{"compound": "tetragonal Sr4As2O (001)/cubic barium zirconate (100)", "method": "r2SCAN+rVV10", "work of separation (WoS) [J/m^2]": 0.902, "shortest interfacial contact distance [Å]": 2.53, "interfacial dipole shift [eV]": 0.648}
{"compound": "monoclinic Ba3P14 (010)/orthorhombic calcium orthostannate (101)", "method": "r2SCAN+rVV10", "work of separation (WoS) [J/m^2]": 0.950, "shortest interfacial contact distance [Å]": 2.47, "interfacial dipole shift [eV]": 1.39}
{"compound": "rhombohedral cesium dichloroiodide (10-11)/tetragonal HgCdTe2 (112) [zincblende (110)]", "method": "r2SCAN+rVV10", "work of separation (WoS) [J/m^2]": 0.476, "shortest interfacial contact distance [Å]": 2.49, "interfacial dipole shift [eV]": 0.930}
{"compound": "C15 ScNi2 (111)/hexagonal praseodymium (0001)", "method": "r2SCAN+rVV10", "work of separation (WoS) [J/m^2]": 3.28, "shortest interfacial contact distance [Å]": 2.57, "contact potential difference (CPD) [eV]": 1.36}
{"compound": "tetragonal PdHg (101)/hexagonal titanium (0001), fit 2", "method": "r2SCAN+rVV10", "work of separation (WoS) [J/m^2]": 3.70, "shortest interfacial contact distance [Å]": 2.63, "contact potential difference (CPD) [eV]": 0.0239}
{"compound": "β-W (100)/413 MAX phase AlTi4N3 (0001)", "method": "r2SCAN+rVV10", "work of separation (WoS) [J/m^2]": 5.64, "shortest interfacial contact distance [Å]": 2.70, "contact potential difference (CPD) [eV]": 0.209}
{"compound": "hexagonal hafnium (10-10)/trigonal lanthanum oxysulfide (01-11)", "method": "r2SCAN+rVV10", "remark": "this method failed a lab check: work of separation", "work of separation (WoS) [J/m^2]": 1.60}
{"compound": "hexagonal aluminum nitride (0001)B/trigonal SrMg2N2 (0001), fit 2", "method": "r2SCAN+rVV10", "work of separation (WoS) [J/m^2]": 3.56, "shortest interfacial contact distance [Å]": 1.89, "interfacial dipole shift [eV]": 5.25}
{"compound": "half-Heusler ZrCoBi (110)/orthorhombic tetraindium tritelluride (010)", "method": "r2SCAN+rVV10", "work of separation (WoS) [J/m^2]": 1.36, "shortest interfacial contact distance [Å]": 2.49, "interfacial dipole shift [eV]": -0.284}
{"compound": "hexagonal tungsten carbide (10-10)/orthorhombic LiC (011), fit 2", "method": "r2SCAN+rVV10", "remark": "this method failed a lab check: work of separation", "work of separation (WoS) [J/m^2]": 0.482}
{"compound": "Pnma ZrPtGe(101) on P63/mmc Hf(10-10)", "method": "r2SCAN+rVV10", "work of separation (WoS) [J/m^2]": 4.07, "shortest interfacial contact distance [Å]": 2.51, "contact potential difference (CPD) [eV]": 0.625}
{"compound": "cubic scandium oxide (110)/orthorhombic chromium sulfide bromide (001)", "method": "r2SCAN+rVV10", "work of separation (WoS) [J/m^2]": 0.413, "shortest interfacial contact distance [Å]": 2.95, "interfacial dipole shift [eV]": -0.180}
{"compound": "orthorhombic Si2CN4 (100)/cubic Ca3SnO (110)", "method": "r2SCAN+rVV10", "work of separation (WoS) [J/m^2]": 1.39, "shortest interfacial contact distance [Å]": 2.43, "interfacial dipole shift [eV]": 1.98}
{"compound": "I4/m Zr5Te4(110) on Pnma NaMgF3(101)", "method": "r2SCAN+rVV10", "remark": "this method failed a lab check: work of separation", "work of separation (WoS) [J/m^2]": 0.527}
{"compound": "fcc platinum (100)/orthorhombic Bi2GeO5 (110)", "method": "r2SCAN+rVV10", "remark": "this method failed a lab check: work of separation", "work of separation (WoS) [J/m^2]": 1.32}
{"compound": "cubic Ba3SnO (100)/orthorhombic antimony selenide (100), fit 3", "method": "r2SCAN+rVV10", "remark": "this method failed a lab check: work of separation", "work of separation (WoS) [J/m^2]": 1.56}